Calculated properties

We ran r²SCAN+rVV10 on Sn 3-atom cluster on α-cristobalite SiO2(101) with 4.9 F per square nanometre (lowest-energy structure found, unreacted with the surface) (remark: this method missed its lab check) and found that its cluster binding energy per atom vs. separated adatoms on the surface (positive = bound) is 1.71 eV, its detachment energy of one atom to an isolated adatom is 2.87 eV and its average binding energy per atom of the supported cluster, free-atom reference (positive = bound) is 2.00 eV.
When a 6-atom Ta cluster on bare Ti-terminated TiN(111) (lowest-energy structure found, unreacted with the surface) is calculated with RPBE (remark: the same calculation in r2SCAN+rVV10 missed its lab check; a larger cell may hold a lower, longer shape; the program warned about an electronic state; the slab's magnetism may be an artefact), the cluster binding energy per atom vs. separated adatoms on the surface (positive = bound) is 1.13 eV and the detachment energy of one atom to an isolated adatom is 1.73 eV.
When Au2 supported on H-capped Si(111), with a single H atom per top-layer Si atom (putative global minimum, including any reaction with the surface) is calculated with rev-vdW-DF2 (remark: the same calculation in r2SCAN+rVV10 missed its lab check; it reacts with the surface, and a lower structure may well be missing), the cluster binding energy per atom vs. separated adatoms on the surface (positive = bound) is 1.39 eV, the energy per metal atom referenced to the bulk phase of the metal is 1.03 eV and the average binding energy per atom of the supported cluster, free-atom reference (positive = bound) is 2.34 eV.